| Compound | Symmetry | Case | Theory | Remark | Result |
|---|---|---|---|---|---|
| KCuH3 | I4/mcm | neutral Cu vacancy, 30-atom cell, from the pure elements | r2SCAN | - | ΔEf 0.64 eV |
| Al2 N1 P1 | P3m1, trigonal | P_Al^{×} (3-fold site), 36-atom supercell | mBJ | doubtful | total spin magnetic moment of the cell 0.444 μB; largest local magnetic moment (spin contribution) 0.250 μB |